DFT results

When WTa₂Si₂C₅ (space group R3m) is calculated with optB88-vdW, the density of states within about 0.2 eV of the Fermi level is 0.397 states/eV per atom. When RuCo₂NiAl₂ intermetallic (space group P3m1) (at 2.5 GPa) is calculated with HSE06, the density of states within about 0.2 eV of the Fermi level is 0.284 states/eV per atom, the spin polarisation near the Fermi level is -17.25 % and the largest spin moment on one atom is 1.631 μB. When VMnFeGa intermetallic (space group F4̄3m) (under uniaxial strain of +2.4% in the [111] direction) is calculated with PBEsol, the density of states within about 0.2 eV of the Fermi level is 0.699 states/eV per atom, the mean Fermi velocity is 1.899 10⁵ m/s, the spin polarisation near the Fermi level is -82.66 %, the largest spin moment on one atom is 0.833 μB, the magnetocrystalline anisotropy (positive for an easy axis) is 0.004 meV/atom and the magnetocrystalline anisotropy per volume (positive for an easy axis) is 0.056 MJ/m³. We ran r²SCAN on MnFePt₆Ni intermetallic (space group Fmm2) and found that its density of states within about 0.2 eV of the Fermi level is 0.555 states/eV per atom, its spin polarisation near the Fermi level is -11.85 % and its largest spin moment on one atom is 3.954 μB. When Sc2RuPt (space group Fm-3m) is calculated with HSE06, the density of states within about 0.2 eV of the Fermi level is 0.142 states/eV per atom. We ran SOGGA on Ti₂IrPtNi₂Al₂ (space group P4̄m2) and found that its density of states within about 0.2 eV of the Fermi level is 0.824 states/eV per atom. When MgLa₂CoAu intermetallic (space group P4/mmm) is calculated with SCAN, the density of states within about 0.2 eV of the Fermi level is 0.571 states/eV per atom. When YReCo4 (space group F-43m) is calculated with BEEF-vdW, the density of states within about 0.2 eV of the Fermi level is 1.334 states/eV per atom, the spin polarisation near the Fermi level is -45.68 % and the largest spin moment on one atom is 1.643 μB. We ran OFR2 on calcium iron oxide (CaFeO₂) (space group P4/mmm) (at 4 GPa) (remark: doubtful) and found that its density of states within about 0.2 eV of the Fermi level is 0.415 states/eV per atom and its mean Fermi velocity is 3.746 10⁵ m/s. We ran rev-vdW-DF2 on vanadium tungsten silicide (VW₂Si₆) (space group Immm) (at 8 GPa) and found that its density of states within about 0.2 eV of the Fermi level is 0.293 states/eV per atom. We ran r²SCAN on Fe₄Cu₃Pt₂ intermetallic (space group Imm2) and found that its density of states within about 0.2 eV of the Fermi level is 0.644 states/eV per atom, its spin polarisation near the Fermi level is -59.58 % and its largest spin moment on one atom is 3.110 μB. When ordered Si₀.₅Ge₀.₁₂₅Sn₀.₃₇₅ (space group P3m1) ((0001) in-plane biaxial strain of -1.6%) is calculated with WC, the density of states within about 0.2 eV of the Fermi level is 0.028 states/eV per atom. When hafnium nickel arsenide (HfNi₂As₂) (space group I4/mmm) is calculated with PBEsol, the density of states within about 0.2 eV of the Fermi level is 0.539 states/eV per atom. We ran PBEsol on strontium bismuth oxide (Sr₃BiO₆) (space group R3̄) (remark: doubtful: the average over energy may be far from the value at the Fermi level itself, and can even change the other way) and found that its density of states within about 0.2 eV of the Fermi level is 1.139 states/eV per atom. When SeTe (space group C2/m) ((001) in-plane biaxial strain of +1%) is calculated with optPBE-vdW, the density of states within about 0.2 eV of the Fermi level is 0.349 states/eV per atom, the mean Fermi velocity is 7.192 10⁵ m/s, the energy relative to the unstrained cell is 1.013 meV/atom and the mean in-plane stress, positive in tension is 0.476 GPa. We ran SG4 on Nb₂Mo₅ intermetallic (space group I4/mmm) (under uniaxial strain of +1.6% in the [110] direction, other dimensions fixed) and found that its density of states within about 0.2 eV of the Fermi level is 0.542 states/eV per atom. When Y₃MnAl₃Pb₂ intermetallic (space group P6̄2m) is calculated with optPBE-vdW, the density of states within about 0.2 eV of the Fermi level is 0.673 states/eV per atom, the spin polarisation near the Fermi level is -64.13 % and the largest spin moment on one atom is 1.801 μB. When potassium aluminum fluoride (K₂AlF₆) (space group P3̄m1) (at 5 GPa) is calculated with LAK, the density of states within about 0.2 eV of the Fermi level is 1.345 states/eV per atom. We ran PBEsol on Hf5TiRh4 (space group P4/mmm) and found that its density of states within about 0.2 eV of the Fermi level is 0.804 states/eV per atom. We ran PBEsol on hafnium tungsten carbide (Hf₂W₂C₃) (space group C2/m) and found that its density of states within about 0.2 eV of the Fermi level is 0.403 states/eV per atom. We ran LDA on FePt₂Zn intermetallic (space group P4/mmm) ((001) biaxial strain, ε_∥ = +2.4%, ε_⊥ = 0) and found that its density of states within about 0.2 eV of the Fermi level is 0.488 states/eV per atom, its mean Fermi velocity is 5.277 10⁵ m/s, its spin polarisation near the Fermi level is -40.83 %, its largest spin moment on one atom is 2.869 μB, its orbital moment of the most magnetic element is 0.090 μB and its energy relative to the unstrained cell is 22.11 meV/atom. We ran MS0 on CaPd₂SiP (space group I4mm) (under uniaxial strain of +1% in the [100] direction) and found that its density of states within about 0.2 eV of the Fermi level is 0.414 states/eV per atom. We ran PBEsol on Ru₂FeAl intermetallic (space group Fm3̄m) ((110) biaxial strain, ε_∥ = +1.6%, ε_⊥ = 0) (remark: not the ground state) and found that its density of states within about 0.2 eV of the Fermi level is 0.745 states/eV per atom, its mean Fermi velocity is 3.094 10⁵ m/s, its spin polarisation near the Fermi level is 59.56 %, its largest spin moment on one atom is 2.667 μB, its magnetocrystalline anisotropy (positive for an easy axis) is 0.004 meV/atom and its magnetocrystalline anisotropy per volume (positive for an easy axis) is 0.045 MJ/m³. When Rh₃Cu₅ intermetallic (space group I4̄m2) is calculated with r²SCAN, the density of states within about 0.2 eV of the Fermi level is 0.931 states/eV per atom.